Computed values

the gas-phase dissociation RhH(chd)⁺ (rearranged) → RhH + chd⁺, chd: 1,3-cyclohexadiene by ωB97M-V//ωB97X-D3(BJ) (remark: not checked against measurements) -> 0 K dissociation energy 3.49 eV
the gas-phase dissociation WF4(NH2)⁻ → WF3(NH2) + F⁻ by ωB97M-V//ωB97X-D3(BJ) (remark: not checked against measurements) -> 0 K dissociation energy 3.49 eV
gas-phase dissociation In(SiMe3)Cl2⁺ → In(SiMe3)Cl⁺ (rearranged) + Cl by ωB97M-V//ωB97X-D3(BJ) (remark: not checked against measurements) -> 0 K dissociation energy 0.22 eV
gas-phase dissociation Hf(SiH3)(OMe)3⁻ → Hf(OMe)3⁻ + SiH3 by ωB97M-V//ωB97X-D3(BJ) (remark: not checked against measurements; the ion is at best metastable; a dipole-bound anion wouldn't show in this basis) -> 0 K dissociation energy 2.42 eV